Calculated properties

DFT (r2SCAN) predicts that Mo on the Sc sublattice at the Σ5 (310)[001] symmetric tilt GB of Cu3Au-type Al<sub>3</sub>Sc (substituting on the most open Sc site, one solute atom per 1.06 nm²) (remark: not checked against measurements) has an E<sub>seg</sub> relative to a substitutional site in bulk Al<sub>3</sub>Sc (negative if bound) of 0.47 eV.